Computed values

Task: estimate the PBEsol result for the (100) surface of ThOs2Si2 (I4/mmm) (8.4 Å film).
Answer: surface energy 2.49 J/m2

Task: estimate the PET-OMat-S (machine-learned potential) result for In substituting for Ge (site 2 of 2) in CaGe2 (P63mc) (1 in 16).
Answer: substitution energy 0.51 eV

Q: What does PBE give for tin replacing indium in ordered In0.5Ga0.5P0.5As0.5 (Pmm2) (dopant: Sn, 25%)?
A: The lattice constant a is 4.146 Å, the lattice constant b is 4.160 Å, the lattice constant c is 5.917 Å, the mean distance from the doped site to its 4 nearest neighbours is 2.649 Å and the change in volume per atom is 2.010 %.

Task: estimate the PET-MAD-S 1.6 (machine-learned potential) result for C1 Ge1 Sn2 (R3m).
Answer: volume 21.9 Å³/atom